First-principles data

PBE0-D3(BJ)/SMD//B3LYP-D4 gives the aqueous Si(NH2)3-OSiH3 + H3PO4 + H3O⁺ reaction (Si–O cleavage, silicon oxynitride cluster model) (3 further explicit waters, etchant at 1 mol/L, its parts already together, associative path) (remark: this method missed its lab check; the change with temperature is unreliable; probably overstates the barrier, as another protonated group would leave first) a per-bond log10 TST rate (rate in s⁻¹) for 1 M preassociated etchant at T = 80 °C of 2.2 and a per-bond log10 TST rate (rate in s⁻¹) for 1 M preassociated etchant at T = 160 °C of 4.1.